First-principles data

- CH3CH2I* → C2H5* + I* on EtCp-precovered Rh(111) (1.9 EtCp/nm²), 1.57 nm² of surface per periodic cell: harmonic transition-state theory on rev-vdW-DF2 (remark: this method missed its lab check on clean surfaces' barriers) base-10 logarithm of the forward reaction rate constant in s⁻¹ at 200 °C 9.9, base-10 logarithm of the forward reaction rate constant in s⁻¹ at 300 °C 10.5, base-10 logarithm of the forward reaction rate constant in s⁻¹ at 400 °C 10.9, log10 of the reverse rate constant in s⁻¹ at 300 °C, per site at unit coverages 0.1
- cyclo[C(CH2)CHCHCHCH](ads) + O(ads) → cyclo[C(CH)CHCHCHCH](ads) + OH(ads) on Ir(100): harmonic transition-state theory on optB88-vdW//rev-vdW-DF2 (remark: the same calculation in rev-vdW-DF2 missed its lab check on barriers) log10 of the forward rate constant in site⁻¹ s⁻¹ at 200 °C and unit coverages 0.2, log10 of the forward rate constant in site⁻¹ s⁻¹ at 300 °C and unit coverages 2.4, log10 of the forward rate constant in site⁻¹ s⁻¹ at 400 °C and unit coverages 3.9, log10 of the reverse rate constant in s⁻¹ at 300 °C, per site at unit coverages 3.9
- HCOOH* → HCOO* + H* on Ru(0001) at a MeCp precoverage of 1.9 nm⁻², 1.59 nm² of surface per periodic cell: harmonic transition-state theory on optB88-vdW//rev-vdW-DF2 (remark: the same calculation in rev-vdW-DF2 missed its lab check on clean surfaces' barriers) base-10 logarithm of the forward reaction rate constant in s⁻¹ at 200 °C 12.0, base-10 logarithm of the forward reaction rate constant in s⁻¹ at 300 °C 12.2, base-10 logarithm of the forward reaction rate constant in s⁻¹ at 400 °C 12.4, log10 of the reverse rate constant in s⁻¹ at 300 °C, per site at unit coverages 0.3